{"formula": "a-InGaZnO4 (cooling rate 270 K/ps)", "case": "Ga atom (bonded to 4 O; 3.24 Å from the defect) at interstitial H (charge -1; as H on metal; nearest metals Ga at 1.7 Å, Zn at 1.8 Å, Zn at 2.6 Å, In at 3.0 Å and Ga at 3.1 Å)", "xc": "DFT-r2SCAN", "remark": "not checked against measurements; a learned potential made the glass; usually not the lowest form at this charge; without the cell's charged background, about 0.2 eV higher per unit of positive charge; with the core hole its sign may differ", "initial-state Ga 1s core-level shift (CLS) from the mean Ga binding energy in the defect-free film [eV]": -0.15, "initial-state gallium 1s core-electron binding energy minus that of the same atom without the defect [eV]": -0.02}
{"formula": "amorphous In-Ga-Zn-O (In:Ga:Zn = 2:2:1)", "case": "Ga atom (bonded to 4 O; 2.54 Å from the defect) at interstitial H (charge +1; as a hydroxyl; nearest metals Ga at 2.5 Å, Ga at 2.5 Å, In at 2.6 Å, Ga at 2.7 Å and In at 3.1 Å)", "xc": "DFT-r2SCAN", "remark": "not checked against measurements; a learned potential made the glass; without the cell's charged background, about 0.2 eV higher per unit of positive charge; with the core hole its sign may differ", "initial-state Ga 1s core-level shift (CLS) from the mean Ga binding energy in the defect-free film [eV]": -0.13, "initial-state gallium 1s core-electron binding energy minus that of the same atom without the defect [eV]": 0.05}
{"formula": "amorphous In-Ga oxide (In:Ga = 1:5)", "case": "Ga atom (bonded to 4 O; 3.54 Å from the defect) at an O vacancy (charge +2; the missing O was bonded to 4 Ga; nearest metals Ga at 2.2 Å, Ga at 2.2 Å, Ga at 2.5 Å, Ga at 2.7 Å and Ga at 3.5 Å)", "xc": "DFT-r2SCAN", "remark": "not checked against measurements; a learned potential made the glass; without the cell's charged background, about 0.2 eV higher per unit of positive charge; with the core hole its sign may differ", "initial-state Ga 1s core-level shift (CLS) from the mean Ga binding energy in the defect-free film [eV]": -0.24, "initial-state gallium 1s core-electron binding energy minus that of the same atom without the defect [eV]": -0.43}
{"formula": "amorphous In-Ga-Zn-O (In:Ga:Zn = 2:1:1)", "case": "Ga atom (bonded to 5 O; 3.84 Å from the defect) at an O vacancy (charge +2; the missing O was bonded to 4 In; nearest metals In at 2.1 Å, In at 2.5 Å, In at 2.6 Å, In at 2.7 Å and Zn at 3.6 Å)", "xc": "DFT-r2SCAN", "remark": "not checked against measurements; a learned potential made the glass; without the cell's charged background, about 0.2 eV higher per unit of positive charge; with the core hole its sign may differ", "initial-state Ga 1s core-level shift (CLS) from the mean Ga binding energy in the defect-free film [eV]": 0.40, "initial-state gallium 1s core-electron binding energy minus that of the same atom without the defect [eV]": 0.20}
{"formula": "amorphous In-Ga-Zn oxide (In:Ga:Zn = 1:1:2)", "case": "Ga atom (bonded to 5 O; to 4 O without the defect; 3.75 Å from the defect) at an O vacancy (charge +2; the missing O was bonded to 2 Ga and 1 Zn; nearest metals Zn at 1.9 Å, Ga at 2.2 Å, Zn at 2.5 Å, Zn at 2.6 Å and Ga at 2.9 Å)", "xc": "DFT-r2SCAN", "remark": "not checked against measurements; a learned potential made the glass; includes a lasting rearrangement of the glass; without the cell's charged background, about 0.2 eV higher per unit of positive charge; with the core hole its sign may differ", "initial-state Ga 1s core-level shift (CLS) from the mean Ga binding energy in the defect-free film [eV]": -0.07, "initial-state gallium 1s core-electron binding energy minus that of the same atom without the defect [eV]": -0.36}
{"formula": "amorphous GaZnO_x (Ga/Zn = 5/1)", "case": "Ga atom (bonded to 4 O; 3.51 Å from the defect) at an O vacancy holding one H (charge +1; as H on metal; the missing O was bonded to 2 Ga and 2 Zn; nearest metals Ga at 1.9 Å, Zn at 2.0 Å, Zn at 2.3 Å, Ga at 2.4 Å and Ga at 3.2 Å)", "xc": "DFT-r2SCAN", "remark": "not checked against measurements; a learned potential made the glass; without the cell's charged background, about 0.2 eV higher per unit of positive charge; with the core hole its sign may differ", "initial-state Ga 1s core-level shift (CLS) from the mean Ga binding energy in the defect-free film [eV]": -0.18, "initial-state gallium 1s core-electron binding energy minus that of the same atom without the defect [eV]": 0.20}
{"formula": "amorphous In-Ga-Zn-O (In:Ga:Zn = 1:3:6)", "case": "Ga atom (bonded to 4 O; to 5 O without the defect; 2.24 Å from the defect) at an O vacancy holding one H (charge -1; as H on metal; the missing O was bonded to 2 Ga and 2 Zn; nearest metals Ga at 1.8 Å, Ga at 2.2 Å, Zn at 2.4 Å, Zn at 2.6 Å and Zn at 2.9 Å)", "xc": "DFT-r2SCAN", "remark": "not checked against measurements; a learned potential made the glass; metals trap two of the electrons, and in HSE06 such forms are almost never as stable as charge +1; without the cell's charged background, about 0.2 eV higher per unit of positive charge; with the core hole its sign may differ", "initial-state Ga 1s core-level shift (CLS) from the mean Ga binding energy in the defect-free film [eV]": 0.25, "initial-state gallium 1s core-electron binding energy minus that of the same atom without the defect [eV]": 0.15}
{"formula": "amorphous-phase Ga2O3", "case": "Ga atom (bonded to 4 O; 3.34 Å from the defect) at interstitial H (charge -1; as H on metal; nearest metals Ga at 1.5 Å, Ga at 2.9 Å, Ga at 2.9 Å, Ga at 3.0 Å and Ga at 3.3 Å)", "xc": "DFT-r2SCAN", "remark": "not checked against measurements; a learned potential made the glass; usually not the lowest form at this charge; without the cell's charged background, about 0.2 eV higher per unit of positive charge; with the core hole its sign may differ", "initial-state Ga 1s core-level shift (CLS) from the mean Ga binding energy in the defect-free film [eV]": -0.12, "initial-state gallium 1s core-electron binding energy minus that of the same atom without the defect [eV]": -0.02}
{"formula": "amorphous In-Ga-Zn oxide (In:Ga:Zn = 1:3:2)", "case": "Ga atom (bonded to 4 O; to 5 O without the defect; 3.23 Å from the defect) at an O vacancy (charge +2; the missing O was bonded to 1 In, 1 Ga and 1 Zn; nearest metals In at 2.4 Å, Zn at 2.4 Å, Ga at 3.2 Å, Ga at 3.3 Å and In at 3.4 Å)", "xc": "DFT-r2SCAN", "remark": "not checked against measurements; a learned potential made the glass; includes a lasting rearrangement of the glass; without the cell's charged background, about 0.2 eV higher per unit of positive charge; with the core hole its sign may differ", "initial-state Ga 1s core-level shift (CLS) from the mean Ga binding energy in the defect-free film [eV]": 0.16, "initial-state gallium 1s core-electron binding energy minus that of the same atom without the defect [eV]": 0.23}
{"formula": "amorphous In-Ga-Zn-O (In:Ga:Zn = 1:2:1)", "case": "Ga atom (bonded to 4 O; 3.47 Å from the defect) at interstitial H (charge +1; as a hydroxyl; nearest metals Ga at 2.4 Å, Zn at 2.7 Å, In at 2.7 Å, Ga at 2.8 Å and In at 3.0 Å)", "xc": "DFT-r2SCAN", "remark": "not checked against measurements; a learned potential made the glass; without the cell's charged background, about 0.2 eV higher per unit of positive charge; with the core hole its sign may differ", "initial-state Ga 1s core-level shift (CLS) from the mean Ga binding energy in the defect-free film [eV]": 0.06, "initial-state gallium 1s core-electron binding energy minus that of the same atom without the defect [eV]": 0.12}
{"formula": "amorphous GaZnO_x (Ga/Zn = 1/1)", "case": "Ga atom (bonded to 4 O; 3.28 Å from the defect) at interstitial H (charge -1; as H on metal; nearest metals Zn at 1.7 Å, Zn at 1.9 Å, Ga at 2.4 Å, Ga at 3.2 Å and Zn at 3.3 Å)", "xc": "DFT-r2SCAN", "remark": "not checked against measurements; a learned potential made the glass; usually not the lowest form at this charge; without the cell's charged background, about 0.2 eV higher per unit of positive charge; with the core hole its sign may differ", "initial-state Ga 1s core-level shift (CLS) from the mean Ga binding energy in the defect-free film [eV]": 0.04, "initial-state gallium 1s core-electron binding energy minus that of the same atom without the defect [eV]": -0.03}
{"formula": "amorphous InGaO_x (In/Ga = 3/1)", "case": "Ga atom (neighbours O at 1.79, 1.86 and 1.87 Å; H at 1.61 Å; nearest metal In at 2.99 Å; 1.61 Å from the defect) at an O vacancy holding two H (charge +2; as one H on metal and a hydroxyl; the missing O was bonded to 1 In and 2 Ga; nearest metals In at 1.8 Å, Ga at 1.8 Å, Ga at 2.7 Å, Ga at 2.9 Å and Ga at 3.5 Å)", "xc": "DFT-r2SCAN", "remark": "not checked against measurements; a learned potential made the glass; without the cell's charged background, about 0.2 eV higher per unit of positive charge; with the core hole its sign may differ", "initial-state Ga 1s core-level shift (CLS) from the mean Ga binding energy in the defect-free film [eV]": 0.20, "initial-state gallium 1s core-electron binding energy minus that of the same atom without the defect [eV]": 0.57}